DFT results

According to optPBE-vdW, Pd2Sc2Ca (space group P4/mbm) has a calculated bandgap energy of 0.00 eV.
According to SevenNet-0 (machine-learned potential), a neutral Co-on-Se antisite (next to 1 Co and 3 Cr) in InCr4CoSe8 (space group F-43m) (28-atom cell, from the pure elements) has an E_form of 4.08 eV.
According to PET-MAD-S 1.6 (machine-learned potential), SnPd6Ca2 (space group P-3m1) has a lowest ω_opt(Γ) (< 0 if imaginary) of 65.94 cm⁻¹.
At the PBEsol level, InAg2BaSe4(100) surface (space group I-42m) (10.8 Å film) shows a DOS within ~0.2 eV of E_F of 0.478 states/eV per atom.
According to PBEsol, Y3PSb2 (space group I4/mmm) (remark: without LO-TO splitting) has an ω_max(Γ) of 287 cm⁻¹.
At the optB88-vdW level, carbon replacing nitrogen (C_N) in VNCl4 (space group P-1) (1 in 6) shows a calculated width of the largest electronic gap close to E_F of 0.395 eV and a calculated energy separation between the highest filled and lowest empty states of 0.395 eV.
At the PBEsol level, fluorine replacing oxygen (F_O) (3-fold site) in europium orthotantalate (EuTaO4) (space group C2/c) (1 in 16) shows an energy of substitution of -1.98 eV.
According to MS1, GaRbPH(11-20) surface (space group P3m1) (5.9 Å film) has a calculated direct band gap of 1.673 eV.